Formula	Symmetry	Functional	Remark	Result
C6H6O7	P2_12_12_1	GW (G0W0@r2SCAN)	-	computed VBM–CBM gap 8.10 eV
Na3K3Zn2NiO6	P31m	vdW-DF2	doubtful: it includes the strain energy of another functional's geometry	formation energy from the elements -1.28 eV per atom